A Hf atom (bonded to 6 O at 2.04 to 2.21 Å; 4.6 Å from the defect's centre; 0.1 Å into the amorphous InGa3Zn2O8 from the interface) at an O vacancy with added N (charge +5; 0.3 Å into the amorphous InGa3Zn2O8 from the interface) in a stack of amorphous HfO2 film on amorphous InGa3Zn2O8 was studied in DFT-HSE06 (remark: one small model of the interface; includes a wider rearrangement of the stack; atoms move off their sites), where its IAO partial charge on Hf in the ground state equals 1.60 e.
Within DFT-HSE06, a Hf atom (bonded to 6 O at 1.98 to 2.36 Å; 3.7 Å into the amorphous HfO2 from the SiO2/HfO2 interface nearest the channel's lower face) in a stack of HfO2/SiO2/strained-Si0.5Ge0.5(001) stack (Si in-plane lattice parameter) (remark: one small model of the interface; the alloy is an ordered stand-in) is found to have an IAO partial charge on Hf in the ground state of 1.56 e.
Within DFT-HSE06, a Hf atom (bonded to 5 O at 1.97 to 2.29 Å and 1 N at 2.25 Å; 2.1 Å into the amorphous HfO2 from the SiO2/HfO2 interface nearest the channel's upper face) in a stack of HfO2/nitrided SiO2/Si(001) (remark: one small model of the interface) is found to have an IAO partial charge on Hf in the ground state of 1.55 e.